crystal & functional & remark & result \\
\hline
I41/amd GdVO4(100) on P42/nmc ZrO2(101) & r2SCAN+rVV10 & - & work of interfacial separation 1.32 J/m²; shortest interatomic distance across the interface 2.11 Å; interface dipole barrier 0.39 eV \\
MgS0.75Te0.25/MgSe on ZnSe0.0625Te0.9375(001) & HSE06+SOC & - & conduction band offset (MgSe relative to MgS$_{0.75}$Te$_{0.25}$) -0.143 eV; valence band offset (MgS$_{0.75}$Te$_{0.25}$ relative to MgSe) 0.558 eV; calculated energy gap of MgS$_{0.75}$Te$_{0.25}$ 3.002 eV; calculated energy gap of MgSe 3.418 eV \\
Fm-3m CaF2(110) on P-4m2 CdZnTe2(100) [zincblende (110)] & r2SCAN+rVV10 with HSE06 band edges & - & valence band offset (CaF$_2$ relative to CdZnTe$_2$) -4.72 eV; conduction band offset (CaF$_2$ relative to CdZnTe$_2$) 3.25 eV \\
Cu$_2$O(111)/MoSe$_2$(0001) & r2SCAN+rVV10 & - & work of interfacial separation 0.54 J/m²; shortest interatomic distance across the interface 2.60 Å; interface dipole barrier 0.55 eV \\
SiH/SnSe$_2$ vdW heterojunction & HSE06 with r2SCAN's spin-orbit shift & unreliable, as it has next to no gap & calculated energy gap of SnSe$_2$ 1.452 eV; calculated energy gap of SiH 2.907 eV \\
CaNb$_2$O$_4$(010)/FeAs$_2$(010) & r2SCAN+rVV10 & - & work of interfacial separation 1.17 J/m²; shortest interatomic distance across the interface 3.08 Å; interface dipole barrier -2.65 eV \\
HgIn(11-20)/YPO$_4$(100) & r2SCAN+rVV10 & - & shortest interatomic distance across the interface 2.33 Å; interface dipole barrier 0.06 eV \\
Ge(100)/BaAgP(10-10) & r2SCAN+rVV10 with HSE06 band edges & - & valence band offset (Ge relative to BaAgP) 0.11 eV; conduction band offset (Ge relative to BaAgP) 0.05 eV \\
Sb3Pt on amorphous Al2O3 & r2SCAN & a learned potential made the glass; this method failed a lab check: effective work function on HfO₂ & Φ$_m$,eff 4.696 eV \\
CoAl(110)/YSi(010) (CrB type) & r2SCAN+rVV10 & - & work of separation (WoS) 2.42 J/m²; W$_{adh}$ (upper limit 2 × metal surface energy) 2.42 J/m²; equilibrium contact angle 96 °; interfacial separation 2.36 Å \\
bilayer NbSe3 & r2SCAN+rVV10 & - & normal stiffness K$_n$ 76.3 GPa/nm; interlayer shear stiffness 17.2 GPa/nm; interlayer gap measured between outermost atom centers 3.137 Å \\
Ga(001)/BaF$_2$(111) stack & r2SCAN+rVV10 with HSE06 band edges & this method failed a lab check: a barrier's change between two metals on one substrate & Schottky barrier to the conduction band 2.50 eV; Schottky barrier to the valence band 6.34 eV \\
ErMg(111)/CaMg$_2$N$_2$(0001) stack & r2SCAN+rVV10 with HSE06 band edges & this method failed a lab check: a barrier's change between two metals on one substrate; 4f levels left out & Schottky barrier to the conduction band 1.27 eV; Schottky barrier to the valence band 2.03 eV \\
FePt(100)/Lu$_2$Si$_2$O$_7$(110) stack & r2SCAN+rVV10 with HSE06 band edges & this method failed a lab check: a barrier's change between two metals on one substrate & Schottky barrier to the conduction band 1.67 eV; Schottky barrier to the valence band 5.06 eV \\
TaTe$_4$(100)/V$_2$O$_5$(001) & r2SCAN+rVV10 & - & shortest interatomic distance across the interface 3.18 Å; interface dipole barrier -2.40 eV \\
Hf$_2$Au on top of Si(111) & r2SCAN & - & interfacial energy per unit area (γ$_{int}$) -0.33 J/m² \\